DFT (r2SCAN) run on amorphous InGaZnO4 with a low mass density of 5.24 g cm⁻³, In atom (bonded to 5 O; 2.72 Å from the defect) at interstitial H (charge +1; as a hydroxyl; nearest metals In at 2.6 Å, In at 2.7 Å, Ga at 3.0 Å, Ga at 3.1 Å and Zn at 3.1 Å) (remark: not checked against measurements; a learned potential made the glass; without the cell's charged background, about 0.2 eV higher per unit of positive charge; with the core hole its sign may differ) finished: initial-state In 1s core-level shift (CLS) from the mean In binding energy in the defect-free film = 0.12 eV, In 1s binding energy shift in the initial-state approximation, relative to the same atom without the defect = 0.28 eV